CaSnF$_{6}$ (R-3), p-type carriers by HSE06+SOC (remark: The holes are so heavy that they may hop rather than move in bands, which the calculation assumes) => highest power factor over relaxation time (300 K) 12 ×10¹⁰ W/(m K² s), highest power factor over relaxation time (600 K) 14 ×10¹⁰ W/(m K² s), highest power factor over relaxation time (900 K) 13 ×10¹⁰ W/(m K² s)
CaY$_{2}$F$_{8}$ (Fmm2), n-type carriers by r2SCAN+SOC => highest power factor over relaxation time (300 K) 3.3 ×10¹⁰ W/(m K² s), highest power factor over relaxation time (600 K) 9.0 ×10¹⁰ W/(m K² s), highest power factor over relaxation time (900 K) 16 ×10¹⁰ W/(m K² s)